## a-InGaZnO₄ obtained at a quenching rate of 270 K ps⁻¹, O atom (bonded to 4 In and 1 Zn at 2.11 to 2.52 Å), pristine structure from quench run 8
r2SCAN results
remark: such values missed their lab check; a learned potential made the glass
¹⁷O C_Q: 3.94 MHz
EFG asymmetry parameter η: 0.22